Simulation summary

Ir_Hf⁰ in ScHfIrCo (F4̄3m) (32-atom simulation cell, with respect to the elemental phases) was studied in r2SCAN+rVV10 (remark: doubtful: it includes the strain energy of another functional's geometry), where its formation energy E_f equals 2.06 eV.
V_B⁰ in GaAlBN₃ (Cc) (36-atom simulation cell, with respect to the elemental phases) was studied in DFT (LDA) (remark: doubtful: it includes the strain energy of another functional's geometry), where its formation energy E_f equals 8.23 eV.
V_Cs⁰ (16-fold site) in CsIn₃ (F222) (supercell of 24 atoms, under indium-rich conditions) was studied in DFT (LDA) (remark: doubtful: it includes the strain energy of another functional's geometry), where its formation energy E_f equals 0.77 eV.
Within DFT-r2SCAN, Oᵢ⁰ in Au (R3̄m) (27-atom simulation cell, with respect to the elemental phases) (remark: doubtful: it includes the strain energy of another functional's geometry) is found to have a formation energy E_f of 1.57 eV.
Within DFT-PBEsol, V_Al⁰ (site 5 of 7) in Al₇P₂As₅ (Cm) (42-atom simulation cell, with respect to the elemental phases) is found to have a formation energy E_f of 4.50 eV.
Within DFT-r2SCAN, V_Ta⁰ in TaCo₂Ni (P4/mmm) (32-atom simulation cell, with respect to the elemental phases) is found to have a formation energy E_f of 3.47 eV.
A neutral Mo vacancy (site 4 of 4) in Mo2S3Se (R3m) (36-atom cell, from the pure elements) was studied in rVV10, where its formation energy E_f equals 4.96 eV.
Within DFT-HSE06, V_Pt⁰ (site 1 of 4) in MgPt₉Al₂ (P4/mmm) (48-atom simulation cell, with respect to the elemental phases) (remark: doubtful: it includes the strain energy of another functional's geometry) is found to have a formation energy E_f of 2.18 eV.
A neutral Zn-on-Pd antisite in Ti2PdCu2Zn2 (R-3m) (28-atom cell, from the pure elements) was studied in DFT-r2SCAN, where its formation energy E_f equals 0.70 eV.
Within DFT-r2SCAN, Nᵢ⁰ in SrAgSi (I4̄m2) (30-atom simulation cell, with respect to the elemental phases) is found to have a formation energy E_f of -1.06 eV.
V_Ca⁰ (site 2 of 2) in ordered Ca₄As₂.₅P₀.₅ (I4̄) (28-atom simulation cell, with respect to the elemental phases) was studied in MS-PBEl (remark: doubtful: it includes the strain energy of another functional's geometry), where its formation energy E_f equals 2.20 eV.
Within DFT-PBEsol, Laᵢ⁰ in La₄Ge₃ (I4̄3d) (supercell of 28 atoms, under lanthanum-rich conditions) is found to have a formation energy E_f of 1.72 eV.
Within SOGGA, V_Ni⁰ (site 1 of 2) in TaNi₆Ga (P6̄m2) (24-atom simulation cell, with respect to the elemental phases) (remark: doubtful: it includes the strain energy of another functional's geometry) is found to have a formation energy E_f of 1.97 eV.
V_Mo⁰ in MoRh₂Al (P4/mmm) (32-atom simulation cell, with respect to the elemental phases) was studied in DFT-PBEsol, where its formation energy E_f equals 3.29 eV.
Hᵢ⁰ in K₃BiAs₆Se₁₂ (P3̄) (44-atom simulation cell, with respect to the elemental phases) was studied in MS0 (remark: doubtful: it includes the strain energy of another functional's geometry), where its formation energy E_f equals 1.54 eV.
Within PET-OMat-S (machine-learned potential), V_Pt⁰ in PtIn₆ (P4/mmm) (supercell of 28 atoms, under platinum-rich conditions) (remark: doubtful: it relaxed to a cell whose proportions differ from the given one's by over 8%) is found to have a formation energy E_f of 1.52 eV.
V_Se⁰ (next to 3 Mn) in LiZrMn₂Se₆ (P3̄m1) (30-atom simulation cell, with respect to the elemental phases) was studied in DFT-HSE06 (remark: doubtful: it includes the strain energy of another functional's geometry), where its formation energy E_f equals 0.11 eV.
Within rVV10, Vac_S⁰ (next to 2 Hf and 1 V) in HfVS₂Se₂ (Cm) (36-atom simulation cell, with respect to the elemental phases) is found to have a formation energy E_f of 2.30 eV.
Within PET-OMat-S (machine-learned potential), Nb_Zr⁰ in ordered Hf₀.₅Zr₀.₅NbN₂ (P3m1) (32-atom simulation cell, with respect to the elemental phases) is found to have a formation energy E_f of 1.33 eV.
V_O⁰ (site 4 of 4) in ordered Mg₀.₆₂₅Zn₀.₃₇₅O (P2/m) (32-atom simulation cell, with respect to the elemental phases) was studied in vdW-DF2 (remark: doubtful: it includes the strain energy of another functional's geometry), where its formation energy E_f equals 6.08 eV.
V_Zn⁰ (next to 3 S and 1 Se) in CdZn₂S₂Se (R3m) (24-atom simulation cell, with respect to the elemental phases) was studied in PET-MAD-S 1.6 (machine-learned potential), where its formation energy E_f equals 3.84 eV.
V_Tl⁰ in CaTl₃ (Pm3̄m) (supercell of 32 atoms, under calcium-rich conditions) was studied in DFT (LDA) (remark: doubtful: it includes the strain energy of another functional's geometry), where its formation energy E_f equals 0.53 eV.
Within DFT-r2SCAN, a neutral Ni vacancy (site 1 of 2) in Ti6Ni7Al16 (Fm-3m) (29-atom cell, from the pure elements) is found to have a formation energy E_f of 1.82 eV.
Within PET-OMat-S (machine-learned potential), V_In⁰ (next to 1 In, 2 S and 1 Se) in a sheet of ordered InSe₀.₅S₀.₅ (32-atom simulation cell, with respect to the elemental phases) is found to have a formation energy E_f of 2.03 eV.
Sn_Ir⁰ in Sc₃Ir₂Sn (P4/mmm) (24-atom simulation cell, with respect to the elemental phases) was studied in DFT-PBEsol (remark: doubtful), where its formation energy E_f equals 1.34 eV.
Pbᵢ⁰ in Pb₂CdSSe₂ (I4mm) (30-atom simulation cell, with respect to the elemental phases) was studied in DFT (LDA) (remark: doubtful: it includes the strain energy of another functional's geometry), where its formation energy E_f equals 1.96 eV.
Within mBEEF, a neutral Fe-on-Au antisite in Hf5Fe2Au (I4/mcm) (32-atom cell, from the pure elements) (remark: doubtful: it includes the strain energy of another functional's geometry) is found to have a formation energy E_f of 2.38 eV.
Within DFT-r2SCAN, a neutral Hg interstitial in Hg2SSe (I-42d) (32-atom cell, from the pure elements) is found to have a formation energy E_f of 1.53 eV.
Within MACE-MPA-0 (machine-learned potential), a neutral Ba vacancy (site 1 of 2) in Ba3ScHf2O9 (P-3m1) (30-atom cell, from the pure elements) is found to have a formation energy E_f of 8.79 eV.
Within DFT-PBEsol, Ag_Pd⁰ in Sr₅Pd₂Ag (Fmmm) (32-atom simulation cell, with respect to the elemental phases) (remark: doubtful: it relaxed to a cell whose proportions differ from the given one's by over 8%) is found to have a formation energy E_f of 0.73 eV.
Within PET-MAD-S 1.6 (machine-learned potential), Auᵢ⁰ in AuSnSb (F4̄3m) (24-atom simulation cell, with respect to the elemental phases) is found to have a formation energy E_f of 1.07 eV.
Ge_Si⁰ (site 3 of 5) in Sn₃Ge₄Si₅ (Pm) (24-atom simulation cell, with respect to the elemental phases) was studied in PET-MAD-S 1.6 (machine-learned potential), where its formation energy E_f equals -0.08 eV.